| Compound | Space group | System | lab value | Method | Remark | Result |
|---|---|---|---|---|---|---|
| GdS | Fm-3m | (110) surface, 7.8 Å film | - | SevenNet-l3i5 (machine-learned potential) | not the ground state | surface energy 0.98 J/m2 |
| Y4Bi3Sb | Pm-3m | neutral vacancy on the Sb sublattice (V(Sb)), supercell of 32 atoms | - | r²SCAN | - | mean outward shift of the defect site's first shell of neighbours 0.068 Å; largest shift of a host atom 0.068 Å |
| Ni2MnGa | I4/mmm | (100) surface plane, film 5.6 angstroms in thickness | - | DFT-LDA | - | magnetic moment 1.08 μB/atom |
| monoclinic HfO2 | P21/c | La substituting for Hf, 1 in 8 | - | GGA-PBE | - | net spin moment of the cell 1 μB; largest spin moment on one atom 0.161 μB |
| Be5Sc | P6/mmm | neutral Be vacancy (6-fold site), 36-atom cell, Sc-rich | - | SevenNet-0 (machine-learned potential) | - | formation energy 0.87 eV |
| GaAl4PSb4 | R3m | Pb on the Al site (Pb(Al)) (site 2 of 4), sublattice concentration 1/16 | - | vdW-DF-cx | doubtful: the moment doesn't fit the electron count, so bands are partly filled on this k-mesh | net spin moment of the cell 0.550 μB; largest spin moment on one atom 0.096 μB |
| Fe2Ni | I4/mmm | (110) surface plane, film 5.3 angstroms in thickness | - | PET-OMat-S (machine-learned potential) | - | surface energy 2.48 J/m2 |
| Sn2GeSi | Pmm2 | - | - | GGA-PBEsol | - | formation energy 0.11 eV/atom |
| In2TeSe | R3m | sheet, 2 layers | - | r2SCAN+D3(BJ) | - | computed band gap 1.19 eV |
| CsCl-type CsI | Pm-3m | (110) surface plane, film 9.9 angstroms in thickness | CsI (Pm-3m): ionisation energy 6.4 eV (photoemission threshold) | HSE | - | ionization potential 5.60 eV |
| ScGe2SbS5 | P3m1 | 2D sheet, number of layers: 1 | - | r²SCAN | doubtful: it includes the strain energy of another functional's geometry | formation energy -0.71 eV/atom |
| TiGaCl6 | - | 2D sheet | - | GGA-PBEsol | - | electron affinity 5.22 eV |
| Fe2CoMn | P4/mmm | - | - | GGA-PBEsol | - | density of states within about 0.2 eV of the Fermi level 1.094 states/eV per atom; spin polarisation near the Fermi level 9.87 %; largest spin moment on one atom 2.303 μB |
| InGaN2 | - | (11-20) thin film, around 8 Å in thickness, indices relative to the ordered structure's axes, outermost In exchanged for Al | - | GGA-PBEsol | - | computed band gap 1.17 eV |
| VS | Pnma | (001) surface, 8.6 Å film | - | PET-OMat-S (machine-learned potential) | - | surface energy 0.89 J/m2 |
| cubic KBH4 | F-43m | (110) surface, 7.1 Å film | - | RPBE+D3 | - | surface energy 0.29 J/m2 |
| moganite (SiO2) | - | (001) surface plane, film 10.3 angstroms in thickness | SiO2 (amorphous): electron affinity 0.9 eV (300 K, approximate) | DFT-LDA | - | electron affinity 4.70 eV |
| SnZnSi2O6 | C2/c | - | - | GGA-PBEsol | - | volume 13.4 Å³/atom |
| BaTiO3 | Amm2 | Ni on the Ti site (Ni(Ti)), dopant: Ni, 25% | - | GGA-PBE | - | lattice constant a 3.951 Å; lattice constant b 5.757 Å; lattice constant c 5.819 Å; mean distance from the doped site to its 4 nearest neighbours 1.918 Å; change in volume per atom -2.325 % |
| CoPd | P-6m2 | (11-20) surface, 5.3 Å film | - | GGA-PBEsol | - | surface energy 2.11 J/m2 |
| CsRbCd2Br6 | Fm-3m | - | - | MACE-MPA-0 (machine-learned potential) | - | bulk modulus 23 GPa |
| Mg2Ag | I4/mmm | (001) surface plane, film 5.0 angstroms in thickness | - | GGA-PBEsol | doubtful: the k-mesh, or the interpolation on it, may be too coarse | work function 3.49 eV |
| CuPt-ordered InAlP2 | R3m | - | - | GGA-PBEsol | - | formation energy -0.38 eV/atom |
| RuCoNiAl | F-43m | - | - | PET-OMat-S (machine-learned potential) | - | volume 12.3 Å³/atom |